DFT results

Within DFT-PBE, the (001) surface plane of B11 CuTi (5.8 Å thick) is found to have an electronic DOS g(E_F) of 2.648 states/eV per atom.

A sheet of VSeTe (P-3m1) (3 layers) was studied in DFT (LDA), where its electronic DOS g(E_F) equals 0.742 states/eV per atom, its spin polarisation of the electronic states near the Fermi level equals 3.38 % and its maximum local spin moment equals 0.544 μB.

Within DFT (r2SCAN), SnBaGe2 (Cmcm) (remark: doubtful) is found to have an electronic DOS g(E_F) of 0.328 states/eV per atom.

Within DFT-PBE, W (Im-3m) is found to have an electronic DOS g(E_F) of 0.425 states/eV per atom and an average band velocity magnitude at E_F of 8.104 10⁵ m/s.

Within DFT-PBEsol, the (010) surface plane of HfCaSi2 (Amm2) (4.0 Å thick) is found to have an electronic DOS g(E_F) of 0.886 states/eV per atom.

The (010) surface plane of Ti2FeS2Se2 (C2/m) (8.4 Å thick) was studied in DFT (r2SCAN) (remark: doubtful), where its electronic DOS g(E_F) equals 0.496 states/eV per atom.

Within DFT (LDA), TiSSe (P-3m1) is found to have an electronic DOS g(E_F) of 0.327 states/eV per atom.

Within r2SCAN+D3(BJ)-ATM, the (100) surface of Ta5Nb (P2/m) (11.3 Å film) is found to have an electronic DOS g(E_F) of 1.107 states/eV per atom.

Within DFT (r2SCAN), a 2D form of NbSSe (P63mc) (1 layer thick) is found to have an electronic DOS g(E_F) of 0.937 states/eV per atom.

The (11-20) surface plane of PbMg (R-3m) (8.9 Å thick) was studied in DFT-PBE, where its electronic DOS g(E_F) equals 0.545 states/eV per atom.

GaTlTeS (R3m) was studied in PBEsol+D3(BJ)-ATM, where its electronic DOS g(E_F) equals 0.241 states/eV per atom.

The (11-20) surface of delta-WN (P-6m2) (10.0 Å film) was studied in DFT-PBEsol, where its electronic DOS g(E_F) equals 0.354 states/eV per atom.